With r²SCAN+D3(BJ)+SOC, we obtain for a V_N× center (site 3 of 5) in rhombohedral yttrium scandium aluminum nitride (YSc3AlN5) (No. 160) (30 atoms per supercell, pure elements as reference) (remark: doubtful: it includes the strain energy of another functional's geometry) a formation enthalpy of 3.54 eV. With DFT (PBE), we obtain for a F_i× center in monoclinic zirconium hafnium nitride (ZrHf2N4) (No. 6) (28 atoms per supercell, pure elements as reference) a formation enthalpy of -1.92 eV. With DFT (LDA), we obtain for a V_Al× center (site 1 of 2) in rhombohedral indium gallium aluminum oxide (InGaAl2O6) (No. 146) (40 atoms per supercell, pure elements as reference) (remark: doubtful: it includes the strain energy of another functional's geometry) a formation enthalpy of 12.23 eV. With DFT (PBEsol), we obtain for a V_N× center (site 2 of 2) in δ-molybdenum mononitride (No. 186) (32-atom cell, N-rich growth conditions) a formation enthalpy of 2.07 eV. With DFT (PBEsol), we obtain for a Br_Ag× center in rhombohedral Ag1 Br1 Cl1 Na1 (No. 160) (28 atoms per supercell, pure elements as reference) a formation enthalpy of 0.89 eV. Calculations on a neutral Si vacancy (next to 6 Ni and 2 Si) in Ni4GeSi3 (Pm) (32-atom cell, from the pure elements) with DFT (PBEsol) (remark: doubtful: it includes the strain energy of another functional's geometry) yield a formation enthalpy of 2.44 eV. With DFT (PBEsol), we obtain for a neutral As-on-P antisite (site 6 of 6) in Al5InGa2P6As2 (P1) (32-atom cell, from the pure elements) a formation enthalpy of 0.23 eV. With DFT (LDA), we obtain for an As_i× center in trigonal ordered AlAs0.5Sb0.5 (No. 156) (48 atoms per supercell, pure elements as reference) (remark: doubtful: it includes the strain energy of another functional's geometry) a formation enthalpy of 2.43 eV. With DFT (r2SCAN), we obtain for a H_i× center in tetragonal ordered Hf0.25Zr0.75O2 (No. 121) (24 atoms per supercell, pure elements as reference) (remark: doubtful: it includes the strain energy of another functional's geometry) a formation enthalpy of 3.17 eV. Calculations on a V_Te× center in rhombohedral Ge1 Li2 O6 Te1 (No. 146) (40 atoms per supercell, pure elements as reference) with DFT (r2SCAN) (remark: doubtful: it includes the strain energy of another functional's geometry) yield a formation enthalpy of 11.71 eV. With SevenNet-l3i5 (machine-learned potential), we obtain for a V_O× center in monoclinic Hf5 N5 O2 (No. 12) (36 atoms per supercell, pure elements as reference) a formation enthalpy of 6.31 eV. With MACE-MPA-0 (machine-learned potential), we obtain for a N_i× center in L11 PtCu (32-atom cell, Cu-rich growth conditions) a formation enthalpy of 2.48 eV.